Computed values

formula; symmetry; case; theory; result
RbH2Cl3; C2/c; -; r2SCAN meta-GGA; "mean phonon frequency (Rb) 58 cm-1; mean phonon frequency (H) 1048 cm-1; mean phonon frequency (Cl) 118 cm-1"
AgGeO5As; C2/c; evaluated at temperature T = 600 K; r2SCAN meta-GGA; "median free path (heat carriers) 3.2 nm; median speed (heat carriers) 2.2 km/s; median lifetime (heat carriers) 1.7 ps"